First-principles data

ZrMoTe8 (P422) by PET-OMat-S (machine-learned potential) (remark: without LO-TO splitting) => top optical phonon 209 cm⁻¹
NiCuAl3 (P3m1) by PET-OMat-S (machine-learned potential) (remark: without LO-TO splitting) => top optical phonon 373 cm⁻¹
CrZnTe2 (R-3m) by PET-OMat-S (machine-learned potential) (remark: not the ground state; without LO-TO splitting) => top optical phonon 196 cm⁻¹
rhombohedral Sb1 Sc1 Se1 Te2 (R3m, rhombohedral) by rVV10 (remark: without LO-TO splitting) => top optical phonon 231 cm⁻¹
Hf2SnS6 (C2/m) by SevenNet-0+D3(BJ) (machine-learned potential) (remark: without LO-TO splitting) => top optical phonon 328 cm⁻¹
cubic Al1 Pd1 Sc1 Zn1 (F-43m, cubic) by PBE (remark: without LO-TO splitting) => top optical phonon 251 cm⁻¹
monoclinic Bi1 Sb3 Se2 Te4 (Cm, monoclinic) by PBE+D3(BJ) (remark: without LO-TO splitting) => top optical phonon 176 cm⁻¹
InGaNSb (R3m) by MACE-MPA-0 (machine-learned potential) (remark: without LO-TO splitting) => top optical phonon 465 cm⁻¹